We ran HSE06 on La2PtAu [R3m] and found that its theoretical band gap is 0.00 eV. We ran vdW-DF2 on TaF2Cl2 [P2/c] (under 4.5 GPa pressure) and found that its density of states within about 0.2 eV of the Fermi level is 0.713 states/eV per atom.